DFT results

At the HSE06 + Boltzmann transport with a constant relaxation time level, orthorhombic YNiGa in Pnma, orthorhombic (structure optimized with r2SCAN, axes chosen so that c > a > b) (remark: the same calculation in r2SCAN missed its lab check on Hall coefficients for a constant mean free path; a component's sign depends on the scattering that is assumed) shows an ordinary weak-field Hall coefficient at 295 K (negative if electron-like) (field along a) of -0.397 ×10⁻¹⁰ m³/C, an ordinary weak-field Hall coefficient at 295 K (negative if electron-like) (field along b) of -6.31 ×10⁻¹⁰ m³/C, an ordinary weak-field Hall coefficient at 295 K (negative if electron-like) (field along c) of 0.628 ×10⁻¹⁰ m³/C and an ordinary weak-field Hall coefficient at 295 K (negative if electron-like) (averaged over directions) of -2.03 ×10⁻¹⁰ m³/C.
At the PBEsol + Boltzmann transport with a constant relaxation time level, B2 LuMg in Pm-3m, cubic (r2SCAN-optimized geometry) (remark: the same calculation in r2SCAN missed its lab check on Hall coefficients for a constant mean free path; the mean Hall coefficient's sign depends on the scattering that is assumed) shows an ordinary weak-field Hall coefficient at 295 K (negative if electron-like) of -0.880 ×10⁻¹⁰ m³/C.
According to HSE06 + Boltzmann transport with a constant relaxation time, tetragonal LuNiBC in P4/nmm, tetragonal (r2SCAN-optimized geometry) (remark: the same calculation in r2SCAN missed its lab check on Hall coefficients for a constant mean free path; a component's sign depends on the scattering that is assumed) has an ordinary weak-field Hall coefficient at 295 K (negative if electron-like) (field along a) of -6.21 ×10⁻¹⁰ m³/C, an ordinary weak-field Hall coefficient at 295 K (negative if electron-like) (field along c) of -0.407 ×10⁻¹⁰ m³/C and an ordinary weak-field Hall coefficient at 295 K (negative if electron-like) (averaged over directions) of -4.28 ×10⁻¹⁰ m³/C.
At the HSE06 + Boltzmann transport with a constant mean free path level, Heusler Au2ZrIn in Fm-3m (r2SCAN structure) (remark: the same calculation in r2SCAN missed its lab check) shows an ordinary weak-field Hall coefficient at 295 K (negative if electron-like) of -4.29 ×10⁻¹⁰ m³/C.
According to HSE06 + Boltzmann transport with a constant mean free path, trigonal Pt2In3 in P-3m1, trigonal (r2SCAN-optimized geometry) (remark: the same calculation in r2SCAN missed its lab check) has an ordinary weak-field Hall coefficient at 295 K (negative if electron-like) (field along a) of 4.05 ×10⁻¹⁰ m³/C, an ordinary weak-field Hall coefficient at 295 K (negative if electron-like) (field along c) of 4.70 ×10⁻¹⁰ m³/C and an ordinary weak-field Hall coefficient at 295 K (negative if electron-like) (averaged over directions) of 4.27 ×10⁻¹⁰ m³/C.
According to PBEsol + Boltzmann transport with a constant mean free path, hexagonal BaAu5 in P6/mmm, hexagonal (r2SCAN-optimized geometry) (remark: the same calculation in r2SCAN missed its lab check; a component's sign depends on the scattering that is assumed; so anisotropic that a polycrystal's value can lie far from the mean) has an ordinary weak-field Hall coefficient at 295 K (negative if electron-like) (field along a) of -0.519 ×10⁻¹⁰ m³/C, an ordinary weak-field Hall coefficient at 295 K (negative if electron-like) (field along c) of -2.73 ×10⁻¹⁰ m³/C and an ordinary weak-field Hall coefficient at 295 K (negative if electron-like) (averaged over directions) of -1.25 ×10⁻¹⁰ m³/C.
According to r²SCAN + Boltzmann transport with a constant mean free path, L12 LaTl3 in Pm-3m, cubic (r2SCAN-optimized geometry) (remark: this method missed its lab check; the mean Hall coefficient's sign depends on the scattering that is assumed; the bands' parts of the mean Hall coefficient nearly cancel, so unequal scattering could change even its sign) has an ordinary weak-field Hall coefficient at 295 K (negative if electron-like) of 1.11 ×10⁻¹⁰ m³/C.
According to PBEsol + Boltzmann transport with a constant mean free path, hexagonal BaTl2 in P6_3/mmc, hexagonal (r2SCAN-optimized geometry) (remark: the same calculation in r2SCAN missed its lab check; the mean Hall coefficient's sign depends on the scattering that is assumed) has an ordinary weak-field Hall coefficient at 295 K (negative if electron-like) (field along a) of -52.0 ×10⁻¹⁰ m³/C, an ordinary weak-field Hall coefficient at 295 K (negative if electron-like) (field along c) of -11.3 ×10⁻¹⁰ m³/C and an ordinary weak-field Hall coefficient at 295 K (negative if electron-like) (averaged over directions) of -38.4 ×10⁻¹⁰ m³/C.
According to LAK + Boltzmann transport with a constant mean free path, tetragonal LaRuGe in P4/nmm, tetragonal (r2SCAN-optimized geometry) (remark: the same calculation in r2SCAN missed its lab check; a component's sign depends on the scattering that is assumed) has an ordinary weak-field Hall coefficient at 295 K (negative if electron-like) (field along a) of 0.889 ×10⁻¹⁰ m³/C, an ordinary weak-field Hall coefficient at 295 K (negative if electron-like) (field along c) of 3.53 ×10⁻¹⁰ m³/C and an ordinary weak-field Hall coefficient at 295 K (negative if electron-like) (averaged over directions) of 1.77 ×10⁻¹⁰ m³/C.
According to r²SCAN + Boltzmann transport with a constant relaxation time, Li2Ca in Fd-3m (r2SCAN structure) (remark: this method missed its lab check on Hall coefficients for a constant mean free path) has an ordinary weak-field Hall coefficient at 295 K (negative if electron-like) of -1.90 ×10⁻¹⁰ m³/C.
According to HSE06 + Boltzmann transport with a constant relaxation time, tetragonal LuZnSn2 in P4/nmm, tetragonal (r2SCAN-optimized geometry) (remark: the same calculation in r2SCAN missed its lab check on Hall coefficients for a constant mean free path) has an ordinary weak-field Hall coefficient at 295 K (negative if electron-like) (field along a) of 0.402 ×10⁻¹⁰ m³/C, an ordinary weak-field Hall coefficient at 295 K (negative if electron-like) (field along c) of 0.794 ×10⁻¹⁰ m³/C and an ordinary weak-field Hall coefficient at 295 K (negative if electron-like) (averaged over directions) of 0.533 ×10⁻¹⁰ m³/C.
According to r²SCAN + Boltzmann transport with a constant relaxation time, Pt9Cu3B5 in P-62m (r2SCAN structure) (remark: this method missed its lab check on Hall coefficients for a constant mean free path; the mean Hall coefficient's sign depends on the scattering that is assumed; so anisotropic that a polycrystal's value can lie far from the mean) has an ordinary weak-field Hall coefficient at 295 K (negative if electron-like) (field along a) of -0.811 ×10⁻¹⁰ m³/C, an ordinary weak-field Hall coefficient at 295 K (negative if electron-like) (field along c) of 4.62 ×10⁻¹⁰ m³/C and an ordinary weak-field Hall coefficient at 295 K (negative if electron-like) (averaged over directions) of 0.999 ×10⁻¹⁰ m³/C.
According to PBEsol + Boltzmann transport with a constant relaxation time, YRu2Si2 in I4/mmm (r2SCAN structure) (remark: the same calculation in r2SCAN missed its lab check on Hall coefficients for a constant mean free path) has an ordinary weak-field Hall coefficient at 295 K (negative if electron-like) (field along a) of 2.23 ×10⁻¹⁰ m³/C, an ordinary weak-field Hall coefficient at 295 K (negative if electron-like) (field along c) of 1.78 ×10⁻¹⁰ m³/C and an ordinary weak-field Hall coefficient at 295 K (negative if electron-like) (averaged over directions) of 2.08 ×10⁻¹⁰ m³/C.
At the PBEsol + Boltzmann transport with a constant mean free path level, rhombohedral CaIr3Si7 in R-3c, rhombohedral (r2SCAN-optimized geometry) (remark: the same calculation in r2SCAN missed its lab check) shows an ordinary weak-field Hall coefficient at 295 K (negative if electron-like) (field along a) of 2.62 ×10⁻¹⁰ m³/C, an ordinary weak-field Hall coefficient at 295 K (negative if electron-like) (field along c) of 7.37 ×10⁻¹⁰ m³/C and an ordinary weak-field Hall coefficient at 295 K (negative if electron-like) (averaged over directions) of 4.21 ×10⁻¹⁰ m³/C.
According to HSE06 + Boltzmann transport with a constant relaxation time, orthorhombic ZrCoP in Pnma, orthorhombic (structure optimized with r2SCAN, axes chosen so that c > a > b) (remark: the same calculation in r2SCAN missed its lab check on Hall coefficients for a constant mean free path; its Fermi surface is small, so slight doping could change this greatly) has an ordinary weak-field Hall coefficient at 295 K (negative if electron-like) (field along a) of -248 ×10⁻¹⁰ m³/C, an ordinary weak-field Hall coefficient at 295 K (negative if electron-like) (field along b) of 20.6 ×10⁻¹⁰ m³/C, an ordinary weak-field Hall coefficient at 295 K (negative if electron-like) (field along c) of 148 ×10⁻¹⁰ m³/C and an ordinary weak-field Hall coefficient at 295 K (negative if electron-like) (averaged over directions) of -26.5 ×10⁻¹⁰ m³/C.
According to PBEsol + Boltzmann transport with a constant mean free path, Na3Pt4Ge4 in I-43m (r2SCAN structure) (remark: the same calculation in r2SCAN missed its lab check) has an ordinary weak-field Hall coefficient at 295 K (negative if electron-like) of 1.92 ×10⁻¹⁰ m³/C.
At the r²SCAN+SOC + Boltzmann transport with a constant relaxation time level, ScGe in Cmcm (r2SCAN structure, axes c < a < b) (remark: the same calculation in r2SCAN missed its lab check on Hall coefficients for a constant mean free path; so anisotropic that a polycrystal's value can lie far from the mean) shows an ordinary weak-field Hall coefficient at 295 K (negative if electron-like) (field along a) of -0.686 ×10⁻¹⁰ m³/C, an ordinary weak-field Hall coefficient at 295 K (negative if electron-like) (field along b) of 4.72 ×10⁻¹⁰ m³/C, an ordinary weak-field Hall coefficient at 295 K (negative if electron-like) (field along c) of 9.75 ×10⁻¹⁰ m³/C and an ordinary weak-field Hall coefficient at 295 K (negative if electron-like) (averaged over directions) of 4.59 ×10⁻¹⁰ m³/C.
According to PBEsol + Boltzmann transport with a constant mean free path, B2 YMg in Pm-3m (r2SCAN structure) (remark: the same calculation in r2SCAN missed its lab check; the mean Hall coefficient's sign depends on the scattering that is assumed) has an ordinary weak-field Hall coefficient at 295 K (negative if electron-like) of 1.93 ×10⁻¹⁰ m³/C.
According to HSE06 + Boltzmann transport with a constant mean free path, tetragonal Ta5Ge3 in I4/mcm, tetragonal (r2SCAN-optimized geometry) (remark: the same calculation in r2SCAN missed its lab check; the mean Hall coefficient's sign depends on the scattering that is assumed) has an ordinary weak-field Hall coefficient at 295 K (negative if electron-like) (field along a) of 3.77 ×10⁻¹⁰ m³/C, an ordinary weak-field Hall coefficient at 295 K (negative if electron-like) (field along c) of 36.5 ×10⁻¹⁰ m³/C and an ordinary weak-field Hall coefficient at 295 K (negative if electron-like) (averaged over directions) of 14.7 ×10⁻¹⁰ m³/C.
According to r²SCAN + Boltzmann transport with a constant mean free path, hexagonal SrNi3Ge2 in P6_3/mmc, hexagonal (r2SCAN-optimized geometry) (remark: this method missed its lab check; so anisotropic that a polycrystal's value can lie far from the mean) has an ordinary weak-field Hall coefficient at 295 K (negative if electron-like) (field along a) of 5.88 ×10⁻¹⁰ m³/C, an ordinary weak-field Hall coefficient at 295 K (negative if electron-like) (field along c) of 0.318 ×10⁻¹⁰ m³/C and an ordinary weak-field Hall coefficient at 295 K (negative if electron-like) (averaged over directions) of 4.02 ×10⁻¹⁰ m³/C.
According to RPBE + Boltzmann transport with electron-phonon scattering, cubic Li2AuIn in F-43m, cubic (remark: the same calculation in r2SCAN missed its lab check on Hall coefficients for a constant mean free path; the phonons aren't converged) has an ordinary weak-field Hall coefficient at 295 K (negative if electron-like) of 1.42 ×10⁻¹⁰ m³/C and a phonon-limited Hall mobility at 295 K of 12 cm²/(V s).
At the r²SCAN+SOC + Boltzmann transport with a constant mean free path level, beta-LiSn in I41/amd (r2SCAN structure) (remark: the same calculation in r2SCAN missed its lab check) shows an ordinary weak-field Hall coefficient at 295 K (negative if electron-like) (field along a) of 5.91 ×10⁻¹⁰ m³/C, an ordinary weak-field Hall coefficient at 295 K (negative if electron-like) (field along c) of 1.05 ×10⁻¹⁰ m³/C and an ordinary weak-field Hall coefficient at 295 K (negative if electron-like) (averaged over directions) of 4.29 ×10⁻¹⁰ m³/C.
At the LAK + Boltzmann transport with a constant relaxation time level, orthorhombic Ti2Pd3 in Cmcm, orthorhombic (r²SCAN geometry, cell setting with c < b < a) (remark: the same calculation in r2SCAN missed its lab check on Hall coefficients for a constant mean free path; the mean Hall coefficient's sign depends on the scattering that is assumed) shows an ordinary weak-field Hall coefficient at 295 K (negative if electron-like) (field along a) of 1.59 ×10⁻¹⁰ m³/C, an ordinary weak-field Hall coefficient at 295 K (negative if electron-like) (field along b) of -2.31 ×10⁻¹⁰ m³/C, an ordinary weak-field Hall coefficient at 295 K (negative if electron-like) (field along c) of -6.41 ×10⁻¹⁰ m³/C and an ordinary weak-field Hall coefficient at 295 K (negative if electron-like) (averaged over directions) of -2.38 ×10⁻¹⁰ m³/C.
At the LAK + Boltzmann transport with a constant mean free path level, tetragonal CoPdP in P4/nmm, tetragonal (r2SCAN-optimized geometry) (remark: the same calculation in r2SCAN missed its lab check; the mean Hall coefficient's sign depends on the scattering that is assumed) shows an ordinary weak-field Hall coefficient at 295 K (negative if electron-like) (field along a) of -13.9 ×10⁻¹⁰ m³/C, an ordinary weak-field Hall coefficient at 295 K (negative if electron-like) (field along c) of -13.1 ×10⁻¹⁰ m³/C and an ordinary weak-field Hall coefficient at 295 K (negative if electron-like) (averaged over directions) of -13.6 ×10⁻¹⁰ m³/C.
According to r²SCAN + Boltzmann transport with electron-phonon scattering, orthorhombic LuCoC2 in Amm2, orthorhombic (lattice parameters a < b < c) (remark: this method missed its lab check on Hall coefficients for a constant mean free path; so anisotropic that a polycrystal's value can lie far from the mean) has an ordinary weak-field Hall coefficient at 295 K (negative if electron-like) (field along a) of 5.51 ×10⁻¹⁰ m³/C, an ordinary weak-field Hall coefficient at 295 K (negative if electron-like) (field along b) of -0.031 ×10⁻¹⁰ m³/C, an ordinary weak-field Hall coefficient at 295 K (negative if electron-like) (field along c) of -4.71 ×10⁻¹⁰ m³/C and an ordinary weak-field Hall coefficient at 295 K (negative if electron-like) (averaged over directions) of 0.257 ×10⁻¹⁰ m³/C.
At the r²SCAN + Boltzmann transport with a constant mean free path level, Au2Al in Pnma (r2SCAN structure, axes b < a < c) (remark: this method missed its lab check) shows an ordinary weak-field Hall coefficient at 295 K (negative if electron-like) (field along a) of 2.81 ×10⁻¹⁰ m³/C, an ordinary weak-field Hall coefficient at 295 K (negative if electron-like) (field along b) of 0.970 ×10⁻¹⁰ m³/C, an ordinary weak-field Hall coefficient at 295 K (negative if electron-like) (field along c) of 4.80 ×10⁻¹⁰ m³/C and an ordinary weak-field Hall coefficient at 295 K (negative if electron-like) (averaged over directions) of 2.86 ×10⁻¹⁰ m³/C.
According to LAK + Boltzmann transport with a constant relaxation time, orthorhombic La3Os in Pnma, orthorhombic (r²SCAN meta-GGA geometry, axes labelled b, a, c from longest to shortest) (remark: the same calculation in r2SCAN missed its lab check on Hall coefficients for a constant mean free path) has an ordinary weak-field Hall coefficient at 295 K (negative if electron-like) (field along a) of 0.410 ×10⁻¹⁰ m³/C, an ordinary weak-field Hall coefficient at 295 K (negative if electron-like) (field along b) of 2.28 ×10⁻¹⁰ m³/C, an ordinary weak-field Hall coefficient at 295 K (negative if electron-like) (field along c) of -19.3 ×10⁻¹⁰ m³/C and an ordinary weak-field Hall coefficient at 295 K (negative if electron-like) (averaged over directions) of -5.54 ×10⁻¹⁰ m³/C.
According to LAK + Boltzmann transport with a constant mean free path, L12 ZrIr3 in Pm-3m (r2SCAN structure) (remark: the same calculation in r2SCAN missed its lab check) has an ordinary weak-field Hall coefficient at 295 K (negative if electron-like) of 1.78 ×10⁻¹⁰ m³/C.
According to r²SCAN + Boltzmann transport with a constant relaxation time, tetragonal Li2CuSn2 in I4_1/amd, tetragonal (r2SCAN-optimized geometry) (remark: this method missed its lab check on Hall coefficients for a constant mean free path) has an ordinary weak-field Hall coefficient at 295 K (negative if electron-like) (field along a) of 3.84 ×10⁻¹⁰ m³/C, an ordinary weak-field Hall coefficient at 295 K (negative if electron-like) (field along c) of 1.98 ×10⁻¹⁰ m³/C and an ordinary weak-field Hall coefficient at 295 K (negative if electron-like) (averaged over directions) of 3.22 ×10⁻¹⁰ m³/C.
According to HSE06 + Boltzmann transport with a constant mean free path, orthorhombic IrIn3 in Pnma, orthorhombic (r²SCAN meta-GGA geometry, axes labelled b, a, c from longest to shortest) (remark: the same calculation in r2SCAN missed its lab check) has an ordinary weak-field Hall coefficient at 295 K (negative if electron-like) (field along a) of -0.082 ×10⁻¹⁰ m³/C, an ordinary weak-field Hall coefficient at 295 K (negative if electron-like) (field along b) of 2.46 ×10⁻¹⁰ m³/C, an ordinary weak-field Hall coefficient at 295 K (negative if electron-like) (field along c) of 3.94 ×10⁻¹⁰ m³/C and an ordinary weak-field Hall coefficient at 295 K (negative if electron-like) (averaged over directions) of 2.10 ×10⁻¹⁰ m³/C.
According to PBEsol + Boltzmann transport with a constant mean free path, hexagonal MoSn2 in P6_222, hexagonal (r2SCAN-optimized geometry) (remark: the same calculation in r2SCAN missed its lab check; so anisotropic that a polycrystal's value can lie far from the mean) has an ordinary weak-field Hall coefficient at 295 K (negative if electron-like) (field along a) of 10.7 ×10⁻¹⁰ m³/C, an ordinary weak-field Hall coefficient at 295 K (negative if electron-like) (field along c) of -8.74 ×10⁻¹⁰ m³/C and an ordinary weak-field Hall coefficient at 295 K (negative if electron-like) (averaged over directions) of 4.21 ×10⁻¹⁰ m³/C.
At the r²SCAN + Boltzmann transport with electron-phonon scattering level, β1-Cu3Al in Fm-3m (remark: this method missed its lab check on Hall coefficients for a constant mean free path; the lattice has imaginary phonons at 295 K in one or more functionals; the phonons aren't converged) shows an ordinary weak-field Hall coefficient at 295 K (negative if electron-like) of 0.317 ×10⁻¹⁰ m³/C and a phonon-limited Hall mobility at 295 K of 7.4 cm²/(V s).